| Formula | Symmetry | System | Functional | Result |
|---|---|---|---|---|
| KTiS2 | R3m | - | vdW-DF3-opt1 | electronic DOS in a window of about ±0.4 eV centered on the Fermi energy 0.653 states/eV per atom |
| trigonal CaLa2Te3 (calcium lanthanum telluride) | P-3m1, #164 | neutral lanthanum on the calcium site, 24-atom supercell | WC | electronic DOS in a window of about ±0.4 eV centered on the Fermi energy 0.562 states/eV per atom |
| cubic Fr2NiCl6 (francium nickel chloride) | Fm-3m, #225 | - | PET-MAD-S 1.6 (machine-learned potential) | aggregate compressional wave velocity V_P 2.794 km/s; v_t (polycrystal) 1.326 km/s; Θ_D (elastic) 143.1 K |
| cubic magnesium iron hydride | Fm-3m, #225 | neutral vacancy on the hydrogen sublattice, 36-atom supercell | DFT (LDA) | total spin moment m_s of the cell 0.973 Bohr magnetons; largest local magnetic moment (spin contribution) 0.511 Bohr magnetons |
| V5Mo4 | I4/mmm | - | DFT-HSE06 | electronic DOS in a window of about ±0.4 eV centered on the Fermi energy 0.818 states/eV per atom |
| tetragonal Al2CS | P-4m2, #115 | - | DFT (LDA) | calculated largest eigenvalue gap in the neighborhood of the Fermi level 0.351 eV; calculated E_gap (HOMO-LUMO) 0.351 eV |
| trigonal Sc2HfN3 (scandium hafnium nitride) | P-3m1, #164 | neutral carbon at an interstitial site, pure-element reservoirs, 24-atom supercell | DFT-PBEsol | formation energy 5.23 eV |
| tetragonal VNbO4 (vanadium niobium oxide) | I-4m2, #119 | tin substitutional on niobium, 20% Sn substitution | MS-B86bl | electronic DOS in a window of about ±0.4 eV centered on the Fermi energy 0.312 states/eV per atom; electron spin polarization in an energy window around E_F 97.17 %; total spin moment m_s of the cell 9 Bohr magnetons; largest local magnetic moment (spin contribution) 1.831 Bohr magnetons |
| tetragonal La2Pd4GeAs3 | P-4m2, #115 | neutral arsenic self-interstitial, 30-atom supercell | r2SCAN+SOC | electronic DOS in a window of about ±0.4 eV centered on the Fermi energy 0.389 states/eV per atom |
| FeIr3Ag2Rh10 | Pmm2 | far pair | DFT (LDA) | electronic DOS in a window of about ±0.4 eV centered on the Fermi energy 1.338 states/eV per atom; electron spin polarization in an energy window around E_F -2.35 %; largest local magnetic moment (spin contribution) 2.912 Bohr magnetons |
| rhombohedral KInCl3 (potassium indium chloride) | R-3, #148 | - | DFT-PBEsol | compression modulus 19 GPa |
| orthorhombic CaLa2Ni2 intermetallic | Cmmm, #65 | (100)-oriented surface, 6.2 Å thick layer | N12 | γ_surf 0.94 J/m² |